Computed values

formula & case & theory & remark & result \\
\hline
pristine p(2×2)-reconstructed Si(100) with buckled dimers & S atom (bonded to H and C, and to Si of the surface) of intact adsorbed BuSH, coverage 0.85 per nm² & r²SCAN ΔSCF on r²SCAN+rVV10 geometries & its lab check passed, but had no case like this & S 2p3/2 XPS binding energy referred to the vacuum level of the surface before adsorption and calibrated to a single measured peak 169.39 eV \\
clean (110) surface of molybdenum & S atom (in C4H9S; bonded to C, and to 3 Mo of the surface) of reacted BuSH (split into C4H9S (on Mo) and H (on Mo)), coverage 0.89 per nm² & PBEsol ΔSCF on r²SCAN+rVV10 geometries & its lab check passed, but had no case like this; other products may be lower & S 2p3/2 XPS peak position on a Fermi-referenced binding-energy scale calibrated with one measured line 162.82 eV \\
HfO₂ (amorphous, 6.7 surface OH per nm²) & S atom (bonded to H and C, and to Hf of the surface) of intact adsorbed BuSH, coverage 0.84 per nm² & PBEsol ΔSCF on r²SCAN+rVV10 geometries & its lab check passed, but had no case like this; one small patch, and a learned potential made the glass & S 2p3/2 XPS binding energy referred to the vacuum level of the surface before adsorption and calibrated to a single measured peak 168.13 eV \\
clean (111) surface of iridium & S atom (bonded to 3 Ir of the surface) of reacted H2S (split into S (on Ir) and 2 × H (on Ir)), coverage 0.98 per nm² & r²SCAN ΔSCF on r²SCAN+rVV10 geometries & other products may be lower & S 2p3/2 XPS peak position on a Fermi-referenced binding-energy scale calibrated with one measured line 162.09 eV \\